Simulation summary

compound & system & functional & remark & initial-state contribution to the O 1s binding energy shift from the average over O atoms in the defect-free film [eV] & initial-state chemical shift of the O 1s XPS binding energy from the same atom's defect-free value [eV] \\
\hline
amorphous InGaZnO$_4$ & O atom (bonded to 1 Ga and 2 Zn; 3.86 Å from the defect) at an O vacancy holding one H (charge +1; as H on metal; the missing O was bonded to 2 Ga and 1 Zn; nearest metals Ga at 1.9 Å, Zn at 2.4 Å, Ga at 2.9 Å, Ga at 3.0 Å and In at 3.5 Å) & r²SCAN & not checked against measurements; a learned potential made the glass; without the cell's charged background, about 0.2 eV higher per unit of positive charge; with the core hole its sign may differ & 0.13 & -0.05 \\